Calculated properties

With r²SCAN, we obtain for a Ge–Hf defect pair (Ge_Al–Hf_Al) in α-Al₂O₃ (charge state 0) (remark: such values missed their lab check, which had only other elements) an initial-state Al 2p binding-energy shift from the perfect crystal (mean over 2 atoms 2.9 Å from the defect's centre) of -0.01 eV and an initial-state Al 2p binding-energy shift from the perfect crystal (mean over 3 atoms 3.1 Å from the defect's centre) of -0.23 eV.